{"formula": "gold tin antimonide (AuSn2Sb)", "sg": "R-3m, #166", "case": "(11-20) surface, t_film = 4.2 Å", "xc": "HISS", "N(E) within ~0.2 eV of EF [states/eV per atom]": 0.379}
{"formula": "La-Pd-Ag compound La4PdAg3", "sg": "P4/mmm, #123", "case": "(110) surface, t_film = 5.3 Å", "xc": "r2SCAN", "surface formation energy [J/m²]": 0.79}
{"formula": "PdZrWSe6", "sg": "Cm", "case": "sheet, 1 layer", "xc": "PET-OMat-S (machine-learned potential)", "remark": "doubtful: it includes the strain energy of another functional's geometry", "ΔEf [eV per atom]": -0.64}
{"formula": "W-Mo compound W2Mo3", "sg": "I4/mmm, #139", "case": "(110) surface, t_film = 8.9 Å", "xc": "PET-OMat-S (machine-learned potential)", "surface formation energy [J/m²]": 2.96}